Calculated properties

Within PET-OMAD-S (machine-learned potential), SrZnPd2Ga (I-4m2, #119) is found to have a single-crystal elastic constant C44 of 29.62 GPa, a Poisson's ratio from the Hill-averaged bulk and shear moduli of 0.380, a longitudinal wave velocity of the polycrystalline aggregate of 3.858 km/s, a transverse wave speed cT in a polycrystalline solid of 1.700 km/s and a Debye temperature from elastic constants of 212.0 K.

CdAg6Al (P-6m2, #187) was studied in MACE-MPA-0 (machine-learned potential), where its single-crystal elastic constant C44 equals 23.30 GPa, its Poisson's ratio from the Hill-averaged bulk and shear moduli equals 0.358, its longitudinal wave velocity of the polycrystalline aggregate equals 3.497 km/s, its transverse wave speed cT in a polycrystalline solid equals 1.642 km/s and its Debye temperature from elastic constants equals 210.1 K.

Within PET-MAD-S 1.6 (machine-learned potential), In7AsSb6 (R3m) is found to have a single-crystal elastic constant C44 of 18.95 GPa, a Poisson's ratio from the Hill-averaged bulk and shear moduli of 0.295, a Vickers hardness (empirical model) of 3.239 GPa, a longitudinal wave velocity of the polycrystalline aggregate of 3.627 km/s, a transverse wave speed cT in a polycrystalline solid of 1.954 km/s and a Debye temperature from elastic constants of 200.5 K.

LaInF6 (Fm-3m, #225) was studied in WC, where its single-crystal elastic constant C44 equals 8.27 GPa and its Poisson's ratio from the Hill-averaged bulk and shear moduli equals 0.344.

Hf4AuGeC2 (P-6m2, #187) was studied in PBEsol, where its single-crystal elastic constant C44 equals 64.15 GPa, its Poisson's ratio from the Hill-averaged bulk and shear moduli equals 0.297, its longitudinal wave velocity of the polycrystalline aggregate equals 4.564 km/s, its transverse wave speed cT in a polycrystalline solid equals 2.453 km/s and its Debye temperature from elastic constants equals 325.2 K.

W3Mo3Al2 (P-4m2) was studied in PET-OMat-S (machine-learned potential), where its single-crystal elastic constant C44 equals 120.6 GPa, its Poisson's ratio from the Hill-averaged bulk and shear moduli equals 0.390, its longitudinal wave velocity of the polycrystalline aggregate equals 4.989 km/s, its transverse wave speed cT in a polycrystalline solid equals 2.122 km/s and its Debye temperature from elastic constants equals 285.9 K.

Within rigid-ion Morse (force field), BaSr2NiSi2O8 (P-3m1, #164) is found to have a single-crystal elastic constant C44 of 40.83 GPa, a Poisson's ratio from the Hill-averaged bulk and shear moduli of 0.273, a longitudinal wave velocity of the polycrystalline aggregate of 5.697 km/s, a transverse wave speed cT in a polycrystalline solid of 3.184 km/s and a Debye temperature from elastic constants of 443.3 K.

Within SevenNet-l3i5+D3(BJ) (machine-learned potential), K3RbBeAs2 (R3m, #160) is found to have a single-crystal elastic constant C44 of 5.46 GPa, a Poisson's ratio from the Hill-averaged bulk and shear moduli of 0.290, a longitudinal wave velocity of the polycrystalline aggregate of 3.353 km/s, a transverse wave speed cT in a polycrystalline solid of 1.825 km/s and a Debye temperature from elastic constants of 185.9 K.

NiCo2GeSi2 (P4mm, #99) was studied in PBEsol, where its single-crystal elastic constant C44 equals -4.05 GPa and its maximum spin magnetic moment on a single atom equals 0.116 Bohr magnetons.

Within SevenNet-l3i5 (machine-learned potential), CaMgSe2 (R-3m, #166) is found to have a single-crystal elastic constant C44 of 28.96 GPa, a Poisson's ratio from the Hill-averaged bulk and shear moduli of 0.275, a longitudinal wave velocity of the polycrystalline aggregate of 4.857 km/s, a transverse wave speed cT in a polycrystalline solid of 2.707 km/s and a Debye temperature from elastic constants of 312.6 K.

Within SevenNet-l3i5 (machine-learned potential), NbNi2Si3 (P-4m2, #115) is found to have a single-crystal elastic constant C44 of 30.50 GPa, a Poisson's ratio from the Hill-averaged bulk and shear moduli of 0.396, a longitudinal wave velocity of the polycrystalline aggregate of 6.066 km/s, a transverse wave speed cT in a polycrystalline solid of 2.521 km/s and a Debye temperature from elastic constants of 350.7 K.

Pd4Cu3 (R3, #146) was studied in SevenNet-0 (machine-learned potential), where its single-crystal elastic constant C44 equals 27.95 GPa, its Poisson's ratio from the Hill-averaged bulk and shear moduli equals 0.406, its longitudinal wave velocity of the polycrystalline aggregate equals 4.370 km/s, its transverse wave speed cT in a polycrystalline solid equals 1.736 km/s and its Debye temperature from elastic constants equals 242.9 K.